Q: What does DFT-r2SCAN give for Ir (fcc) sigma-3 (112)[1-10] symmetric tilt grain boundary containing Al (solute replacing Ir at 1.4 Å from the GB plane, coverage of 1 atom per 0.72 nm²) (remark: this method missed its lab check)?
A: The solute segregation energy, referenced to a substitutional site in bulk Ir (negative values favour segregation) is -0.08 eV.